Simulation summary

| Crystal | Space group | System | Method | Remark | Result |
|---|---|---|---|---|---|
| polar orthorhombic hafnia | #29 | Mg_Hf defect, total magnetization (μB): 1 for q = -1, 0 for q = -2 | DFT (r2SCAN) | one charge is never the lowest (negative U); from an extrapolated curve; such values missed their lab check | Franck–Condon relaxation energy in charge state -1 after a vertical transition from charge state -2 0.83 eV; S (q = -1, from the q = -2 geometry) 24 |
| otherwise H-terminated diamond (111) surface | - | reaction SiH3* → SiH3(g) (desorption of a radical) at a surface C atom, adjacent C-H group, surface supercell of 0.88 nm² | RPBE//r2SCAN+rVV10 | not checked against measurements | energy change on desorption 2.32 eV |
| amorphous HfO2 between TaN(001) electrodes with 4.8 more O per nm² | - | N atom (bonded to 6 Ta at 2.17 to 2.30 Å; 3.1 Å from the defect's centre; 2.2 Å into the electrode from the electrode's other outer plane) at an N vacancy (4.4 Å into the electrode from the electrode's outer plane) in a stack | LAK ΔSCF on r2SCAN geometries | atoms' shifts narrowly missed their lab check; one small model of the interface; the stack has a lower, rebuilt form | N 1s binding energy shift with respect to the same atom without the defect -0.18 eV |
| reaction Zr(CH3NCH2)(N(CH3)2)2(Cp)* → Zr(N(CH3)2)2(Cp)* + CH3NCH2* on Al-terminated D023-ZrAl3(110) | - | - | optB88-vdW//rev-vdW-DF2 | the same calculation in rev-vdW-DF2 missed its lab check | E_TS − E_IS, with the adsorbed reactant as initial state 0.73 eV |
| ferroelectric Pca2_1 ZrO2(001) film sandwiched between Ti-terminated TiN(111) electrodes under short-circuit conditions | - | 8 cation planes thick, rock-salt TiN strained to fit the film, abrupt single-domain model, polarization counted from cubic fluorite, with 1/2 H added for each outermost cation at its top interface, polarized away from the top interface | r2SCAN+rVV10 | not checked against measurements; a band edge is near the Fermi level in r2SCAN+rVV10, so carriers may spill into the film; electrons in the film probably pin an interface's barrier; a band edge is near the Fermi level in r2SCAN+rVV10, so carriers may spill into the film in the reference capacitor; electrons in the film probably pin an interface's barrier in the reference capacitor | electron barrier shift ΔΦ_e at the upper interface (nonstoichiometric minus stoichiometric) -0.12 eV |
| hydroxylated α-cristobalite SiO2(101) (single silanols, 4.9 OH/nm²) | - | band of the O-H stretch of OH bonded to Ga and Si (one mode per cell) at the reacting site after the step Ga-O-H* + HfCl4 → Ga-O-HfCl3* + HCl (earlier: GaMe3 binds at O-H and loses Me as CH4, then H2O replaces the grafted group's Me with OH, releasing CH4 (twice)), simulation cell of 1.6 nm² | DFT (PBEsol) | another conformer than in r2SCAN+rVV10; the product may have lower forms | mean bond distance of the stretching bonds 0.979 Å |
| zinc blende ZnO doped with Ga on 8.33% of cation sites, charge-compensated by cation vacancies on 4.17% of cation sites | - | fully relaxed, single Zn42Ga4O48 SQS | DFT (r2SCAN) | not checked against measurements | energy relative to the wurtzite-type (B4) structure 22.1 meV per formula unit |
| a-LaAlO3 | - | one H2O molecule | r2SCAN on r2SCAN+rVV10 geometries | not checked against measurements; a learned potential made the glass; for the intact gas, which may also react with the glass; may be too low, as a cell with no path isn't counted; in some cells the gas reacts beyond the saddle, or one of the path's saddles is unconfirmed, so the barrier may be too low, or a lower path may be missing | barrier to permeation (highest point of the easiest path through the glass, relative to the free gas, median from one cell) 1.78 eV; barrier to diffusion (highest point of the easiest path through the glass, relative to the lowest site, median from one cell) 2.67 eV |
| Ir(111)-(2×2) with 0.25 ML of O in fcc sites | - | Br atom (bonded to Ti, and to Ir of the surface; one of 3 alike) of intact adsorbed TiBr4, 0.98 nm⁻² coverage | r2SCAN ΔSCF on r2SCAN+rVV10 geometries | its lab check passed, but had no case like this; at best metastable, as a reacted form is lower; a bond of the surface opens | Br 3d5/2 binding energy (referenced to the Fermi level, calibrated to one measured line) 68.49 eV |
| the reaction Mo((CH3)3CN)2Cl2* → Mo(CH3C(CH2)(CH3)N)((CH3)3CN)Cl2* + H* on Mo(110) precovered with 14.3 Zn per nm² | - | 1.75 nm² cell | harmonic transition-state theory on r2SCAN+rVV10//rev-vdW-DF2 | the same calculation in rev-vdW-DF2 missed its lab check on clean surfaces' barriers; may be too fast, as any rise to the separated fragments isn't counted | log10 of the reaction probability per incident gas molecule at 300 °C -3.4 |
| amorphous HfO2 on amorphous SiO2 | - | O atom (bonded to 1 Si at 1.63 Å and 2 Hf at 2.15 to 2.17 Å; 4.7 Å from the defect's centre; 0.2 Å into the amorphous SiO2 from the interface) at an O vacancy with added 2 F (charge 0; 0.8 Å into the amorphous HfO2 from the interface) in a stack | hybrid DFT (HSE06) | one small model of the interface; includes a wider rearrangement of the stack | q_IAO(O) in the ground state -0.85 e |
| ordered Mg0.75Cd0.25Te | #215 | Mo_Cd defect, alloy with ordered site occupancies | DD-RSH-CAM | spin-orbit coupling matters here, and is left out; less sure for a partly filled d or f shell | (+1/+2) charge transition level above the VBM 0.54 eV; (+1/+2) charge transition level below the CBM 2.82 eV; (0/+1) charge transition level above the VBM 1.28 eV; (0/+1) charge transition level below the CBM 2.08 eV; (-1/0) charge transition level above the VBM 2.38 eV; (-1/0) charge transition level below the CBM 0.97 eV |